Simulation summary

Crystal; Method; Remark; Result
bilayer BaSbSe2F; r2SCAN+rVV10; -; "ideal work of separation 0.335 J/m²; shear-mode force constant per unit area 13.1 GPa/nm; interlayer gap between outermost atomic planes 3.235 Å"
P4/n SrBr2(001) on F-43m SiGe(110); r2SCAN+rVV10; -; "work of separation W_sep 0.49 J/m²; shortest distance across the interface 2.41 Å; interfacial dipole shift -0.54 eV"
P42/n Zr3Si(110) on R-3c LaAlO3(10-14); r2SCAN+rVV10; this method failed a lab check: work of separation; work of separation W_sep 2.36 J/m²
hexagonal LiPd(10-10) on top of C-type Ho2O3(110); r2SCAN+rVV10; this method failed a lab check: work of separation; work of separation W_sep 1.59 J/m²
Pnma PtSi(101) on R-3m CsICl2(11-20); r2SCAN+rVV10; this method failed a lab check: work of separation; work of separation W_sep 1.12 J/m²
tetragonal Ba2ZrO4(001) on top of cubic GaAs(110); r2SCAN+rVV10; -; "work of separation W_sep 0.56 J/m²; shortest distance across the interface 1.85 Å; interfacial dipole shift -2.51 eV"
P21 HfZrO4(102) [ferroelectric hafnia (210)] on R-3 CaPdF6(01-12); r2SCAN+rVV10; -; "work of separation W_sep 1.08 J/m²; shortest distance across the interface 2.13 Å; interfacial dipole shift -0.74 eV"
cubic BaF2(110) on top of cubic ZnFe2O4(110); r2SCAN+rVV10; -; "work of separation W_sep 0.89 J/m²; shortest distance across the interface 2.01 Å; interfacial dipole shift -1.56 eV"